- silver indium gallium telluride (Ag₂InGaTe₄) in I4̄, vanadium replacing Ga: r²SCAN+rVV10 with HSE06 band edges (remark: further charges may be stable) (0/1-) level relative to the valence band maximum 1.10 eV, (0/1-) level's depth below the conduction band minimum 0.03 eV
- lithium copper oxide (LiCuO) in I4/mmm, N_{O}: r²SCAN with HSE06 band edges no. of unpaired e⁻ (charge 0) 1, no. of unpaired e⁻ (charge -1) 0.00
- alpha-quartz SiO₂, Al_{Si}-Hᵢ pair: r2SCAN (remark: Al_Si–H_i(-2) is lower with its parts further apart) association energy for (Al_{Si}-Hᵢ)²⁻ from Al_{Si}¹⁻ + Hᵢ¹⁻ (energy cost of separating the pair) -1.06 eV
- CaScO(BO₃) in Pnma, (110) facet, a half layer of O termination above B, from the bulk band edges: r2SCAN E_vac − E_CBM 0.94 eV
- monoclinic ZrO₂, Sr_{Zr}-Sr_{Zr} pair: HSE06 (remark: the host may rearrange around Sr_Zr–Sr_Zr(-2)) (2-/4-) level relative to the valence band maximum 2.08 eV, (2-/4-) level's depth below the conduction band minimum 3.13 eV
- copper mercury indium sulfide (Cu₂HgIn₂S₅) in Cm: r²SCAN with HSE06 band edges p-type pinning level above the valence band edge 0.12 eV, E_C − E_F at the n-type dopability limit 0.06 eV
- minrecordite CaZn(CO₃)₂, Cl_{O}: r²SCAN with HSE06 band edges E_ZPL (hole capture, initial charge 0) 3.99 eV, relaxation energy for hole capture in charge state 0 2.52 eV, mean phonon energy ħω for hole capture at q = 0 73 meV, lower-bound Huang-Rhys factor for capture of a hole by the defect with charge 0 34.7, classical energy barrier for hole capture by multiphonon emission at charge 0 0.21 eV, peak photon energy emitted if hole capture by the 0 charge state is radiative 1.47 eV
- BaCa2MgSi2O8 in P-3, (10-10) surface, ending in half a plane of BaMg over O, from the bulk band edges: HSE06 ionisation energy 5.66 eV
- Cd₀.₇₅Ge₀.₂₅Se in P6₃mc, statistically disordered mixed crystal: r²SCAN+rVV10 (remark: The cell didn't keep the structure that is given, since its atoms moved up to 1.9 Å from their sites and it was strained by 5%, so its values are those of a distorted form) volume 27.4 Å^3/atom
- Cu₂GeTe₁.₄₆₇S₁.₅₃₃ in Imm2, statistically disordered mixed crystal: r²SCAN+rVV10 enthalpy of formation -0.21 eV atom⁻¹
- 2H-MoS2 in P63/mmc, N on S's site next to Se on S's site: HSE06 (remark: N_S–Se_S(-1) has its parts in two layers) association energy for Fermi level in the middle of the gap (energy cost of separating the pair) 0.03 eV, association energy for Fermi level at the conduction band minimum (energy cost of separating the pair) 0.03 eV
- gallium nitride (GaN), Fᵢ-Fᵢ pair: HSE06 (remark: the host may rearrange around F_i–F_i(+1); F_i can rearrange into a lower defect) association energy for Fermi level in the middle of the gap (energy cost of separating the pair) 0.83 eV
- Si2N2O in Cmc21, vacancy of N next to interstitial H: HSE06 (remark: v_N–H_i(0) can rearrange into a lower defect; v_N–H_i can rearrange into a lower defect) (2+/0) level relative to the valence band maximum 1.81 eV, (2+/0) level's depth below the conduction band minimum 4.80 eV, (0/2-) level relative to the valence band maximum 5.05 eV, (0/2-) level's depth below the conduction band minimum 1.56 eV
- nickel palladium fluoride (NiPdF₆) in R3̄, (011̄2) facet, a half layer of F termination above 2 F and NiPd, from the bulk band edges: HSE06 E_vac − E_CBM 7.00 eV
- La-Pb compound La₅Pb₃ in P6₃/mcm, (0001) facet, a half layer of La termination above La₃Pb₃: r2SCAN local moment on the lanthanum atoms nearest the surface 0.32 μ_B
- barium gallium arsenide (BaGa₂As₂) in P2₁/c, (121) facet, Ga termination above Ga and BaGaAs: r²SCAN+rVV10 onset of empty surface states below the bulk CB edge 0.30 eV, direction-averaged surface stress (tensile positive) 0.3 N/m